DFT results

1. Ba₂CoGa (R3m), +0.5% uniaxial deformation along [112̄0]: DFT (r2SCAN) mean transverse strain -0.203 %
2. Ti2FeIr2PdAl2 (P-4m2), +1% biaxial strain in the (001) plane: DFT (r2SCAN) strain normal to the (001) plane -1.632 %
3. AlGaO₂Cl₂ (Pmm2): SevenNet-l3i5+D3(BJ) (machine-learned potential) volume 15.5 Å³/atom
4. CdZn5S4Se2 (P3m1): hybrid DFT (HSE06) lowest optical phonon at the zone centre (negative if imaginary) 31.18 cm⁻¹